DFT results

Within r²SCAN, dissolved Co in RuSi (space group Pm-3m) (rich limits set by the pure elements or spontaneous vacancies, ignoring other compounds) (remark: not checked against measurements; a structure wasn't relaxed in its final electronic state) is found to have an equilibrium activation energy for diffusion by the interstitial mechanism, relative to its most stable site (Ru-rich limit) of 6.05 eV and an equilibrium activation energy for diffusion by the interstitial mechanism, relative to its most stable site (Si-rich limit) of 6.32 eV. Sb solute in WSi2 (tungsten silicide) (space group I4/mmm) (chemical potentials bounded by the elemental phases or spontaneous vacancy formation, competing compounds not considered) was studied in r²SCAN (remark: not checked against measurements; may not be converged with the cell's size; this route is in doubt), where its equilibrium activation energy for diffusion by the interstitial mechanism, relative to its most stable site (W-rich limit) equals 9.71 eV and its equilibrium activation energy for diffusion by the interstitial mechanism, relative to its most stable site (Si-rich limit) equals 9.25 eV. Within PBEsol on r2SCAN geometries, Nb solute in ZrSi2 (zirconium silicide) (space group Cmcm) (chemical potentials bounded by the elemental phases or spontaneous vacancy formation, competing compounds not considered) (remark: not checked against measurements) is found to have an equilibrium activation energy for diffusion by the interstitial mechanism, relative to its most stable site (Zr-rich limit) of 3.96 eV and an equilibrium activation energy for diffusion by the interstitial mechanism, relative to its most stable site (Si-rich limit) of 5.79 eV. Within optB86b-vdW on r2SCAN geometries, Zn solute in TiSi (titanium silicide) (space group Pnma) (chemical potentials bounded by the elemental phases or spontaneous vacancy formation, competing compounds not considered) (remark: not checked against measurements) is found to have an equilibrium activation energy for diffusion by the interstitial mechanism, relative to its most stable site (Ti-rich limit) of 6.05 eV and an equilibrium activation energy for diffusion by the interstitial mechanism, relative to its most stable site (Si-rich limit) of 4.51 eV. Re solute in Ta2C (tantalum carbide) (space group P-3m1) (chemical potentials bounded by the elemental phases or spontaneous vacancy formation, competing compounds not considered) was studied in optB86b-vdW on r2SCAN geometries (remark: not checked against measurements), where its equilibrium activation energy for diffusion by the interstitial mechanism, relative to its most stable site (Ta-rich limit) equals 8.61 eV and its equilibrium activation energy for diffusion by the interstitial mechanism, relative to its most stable site (C-rich limit) equals 9.61 eV. Ti solute in HfC (hafnium carbide) (space group Fm-3m) (chemical potentials bounded by the elemental phases or spontaneous vacancy formation, competing compounds not considered) was studied in RPBE on r2SCAN geometries (remark: not checked against measurements), where its equilibrium activation energy for diffusion by the interstitial mechanism, relative to its most stable site (Hf-rich limit) equals 9.04 eV and its equilibrium activation energy for diffusion by the interstitial mechanism, relative to its most stable site (C-rich limit) equals 10.16 eV. In solute in Mo3Si (molybdenum silicide) (space group Pm-3n) (chemical potentials bounded by the elemental phases or spontaneous vacancy formation, competing compounds not considered) was studied in optB86b-vdW on r2SCAN geometries (remark: not checked against measurements), where its equilibrium activation energy for diffusion by the interstitial mechanism, relative to its most stable site (Mo-rich limit) equals 9.49 eV and its equilibrium activation energy for diffusion by the interstitial mechanism, relative to its most stable site (Si-rich limit) equals 8.27 eV. Within r²SCAN, Co solute in TaN (tantalum nitride) (space group P-62m) (chemical potentials bounded by the elemental phases or spontaneous vacancy formation, competing compounds not considered) (remark: not checked against measurements; may not be converged with the cell's size; this route is in doubt) is found to have an equilibrium activation energy for diffusion by the interstitial mechanism, relative to its most stable site (Ta-rich limit) of 4.56 eV and an equilibrium activation energy for diffusion by the interstitial mechanism, relative to its most stable site (N-rich limit) of 7.26 eV. Dissolved Os in Pd2Si (space group P-62m) (rich limits set by the pure elements or spontaneous vacancies, ignoring other compounds) was studied in r²SCAN (remark: not checked against measurements; this route is in doubt), where its equilibrium activation energy for diffusion by the interstitial mechanism, relative to its most stable site (Pd-rich limit) equals 2.58 eV and its equilibrium activation energy for diffusion by the interstitial mechanism, relative to its most stable site (Si-rich limit) equals 3.62 eV. Dissolved Zn in Ta (space group Im-3m) was studied in PBEsol on r2SCAN geometries (remark: the same calculation in r2SCAN missed its lab check), where its activation energy for interstitial diffusion at equilibrium, referenced to the most stable site equals 3.86 eV. Within PBEsol on r2SCAN geometries, Ti solute in MoP (molybdenum phosphide) (space group P-6m2) (chemical potentials bounded by the elemental phases or spontaneous vacancy formation, competing compounds not considered) (remark: not checked against measurements) is found to have an equilibrium activation energy for diffusion by the interstitial mechanism, relative to its most stable site (Mo-rich limit) of 7.19 eV and an equilibrium activation energy for diffusion by the interstitial mechanism, relative to its most stable site (P-rich limit) of 8.71 eV. Within optB86b-vdW on r2SCAN geometries, dissolved In in NbN (space group P-6m2) (rich limits set by the pure elements or spontaneous vacancies, ignoring other compounds) (remark: not checked against measurements) is found to have an equilibrium activation energy for diffusion by the interstitial mechanism, relative to its most stable site (Nb-rich limit) of 11.53 eV and an equilibrium activation energy for diffusion by the interstitial mechanism, relative to its most stable site (N-rich limit) of 14.20 eV. Within RPBE on r2SCAN geometries, Sb solute in RhSi (rhodium silicide) (space group Pnma) (chemical potentials bounded by the elemental phases or spontaneous vacancy formation, competing compounds not considered) (remark: not checked against measurements) is found to have an equilibrium activation energy for diffusion by the interstitial mechanism, relative to its most stable site (Rh-rich limit) of 6.03 eV and an equilibrium activation energy for diffusion by the interstitial mechanism, relative to its most stable site (Si-rich limit) of 4.45 eV.